Calculated properties

Cu2ZnIn2Se2S3 [Cm] by SG4 (remark: doubtful: it includes the strain energy of another functional's geometry) → heat of formation -0.45 eV atom⁻¹